[DFT-r2SCAN] orthorhombic Ba₂Sn₃Zn₂ in Cmcm, No. 63: first-neighbor distance r(Zn–Zn) = 2.65 Å, first-neighbor distance r(Zn–Sn) = 2.73 Å, first-neighbor distance r(Ba–Zn) = 3.39 Å, first-neighbor distance r(Ba–Sn) = 3.54 Å
[r²SCAN+rVV10] rhombohedral Np₃PaRb₄Te₈ in R-3m, No. 166: first-neighbor distance r(Pa–Te) = 3.15 Å, first-neighbor distance r(Np–Te) = 3.17 Å, first-neighbor distance r(Rb–Te) = 3.61 Å
[DFT-r2SCAN] tetragonal IrPd₃ in I4/mmm, No. 139: first-neighbor distance r(Ir–Pd) = 2.74 Å, first-neighbor distance r(Pd–Pd) = 2.74 Å
[DFT-r2SCAN] tetragonal Ag₃Y₅ in P4/mmm, No. 123: first-neighbor distance r(Y–Ag) = 3.12 Å